Simulation summary

(112̄0) Si₅C surface [#156], 5.4 Å thin film by PBEsol -> theoretical bandgap 0.00 eV